Simulation summary

formula; symmetry; theory; wavelength at the reflectance minimum [nm]; minimum reflectance of the dip [%]
Sc₂MgZr₂; P3̄m1, no. 164; r²SCAN; 600; 56
SrZnAl3; I4mm; r²SCAN; 520; 55
YAu₂In; P6₃/mmc, no. 194; r²SCAN; 440; 44
BaPt₆B₂; P6/mmm, no. 191; r²SCAN; 620; 44
Sc3HfZr2N6; C2/m; r²SCAN; 480; 1
Mn₂Rh₂O₇; Fd3̄m, no. 227; r2SCAN+U; 490; 11
MnRhPtGa; Pmmm, no. 47; r²SCAN; 480; 45
ordered SrMg₀.₇₅Zn₀.₂₅; P4/mmm, no. 123; r²SCAN; 700; 56